| crystal | system | theory | remark | outward translational energy of desorbed HfO₂ (estimated, 43.3 eV recoil) [eV] | outward translational energy of desorbed HfO₂ (estimated, 45.68 eV recoil) [eV] | outward translational energy of desorbed HfO₂ (estimated, 51.12 eV recoil) [eV] |
|---|---|---|---|---|---|---|
| reconstructed bare monoclinic HfO₂(001) | recoil ejection of Hf from the surface, recoil of an Hf lying 0.92 Å below the topmost atom (5 Hf-O bonds to the surface) at 50° to the outward normal, random open azimuth, 1.06 nm² supercell at 0 K | r2SCAN molecular dynamics | not checked against measurements | 0.60 | 0.22 | 4.60 |